DFT results

With HISS, we obtain for interstitial C near the interface of SiO2 on the polar faces of 4H-SiC (0.9 Å into the amorphous SiO2 from interface 1, the Si face, (0001), of 4H-SiC against SiO2, bonded to 1 C + 1 O + 1 Si at charge +2, bonded to 1 C + 2 Si at charge -2) (remark: one site in one model; the defect moves or rebonds away from this site; the same calculation in HSE06 missed its lab check) a transition level above valence band of 4H-SiC (+2/+1) of 1.16 eV, a transition level above valence band of 4H-SiC (+1/0) of 1.97 eV, a transition level above valence band of 4H-SiC (0/-1) of 2.75 eV and a transition level above valence band of 4H-SiC (-1/-2) of 3.62 eV.